| compound | functional | result |
|---|---|---|
| VTe2–single-layer PtTe2 interface | r2SCAN+rVV10 | unrelaxed W_sep 0.299 J m⁻²; interlayer distance 3.54 angstrom; work function Φ of the contact 4.83 eV; ΔE_vac on adding the sheet -0.242 eV |
| TiO2(101) (I41/amd) deposited on Ca2Al2O5(010) | r2SCAN+rVV10 | W_sep 2.18 J m⁻²; shortest nearest-neighbour distance across the interface 1.78 angstrom; interface dipole potential 0.466 eV |
| NbC(100) deposited on ZrN(100) | r2SCAN+rVV10 | W_sep 3.75 J m⁻²; shortest nearest-neighbour distance across the interface 2.23 angstrom; work function of NbC minus that of ZrN 1.60 eV |
| K2O(110) deposited on cubic C(110), lattice match 3 | r2SCAN+rVV10 | shortest nearest-neighbour distance across the interface 2.95 angstrom |